Simulation summary

1. BiCd4NaAs4 [P2/m], (001) slab: r2SCAN+rVV10 surface energy 0.56 J/m^2
2. CoYSi [P63/mmc], (10-12) slab: r2SCAN meta-GGA surface energy 1.38 J/m^2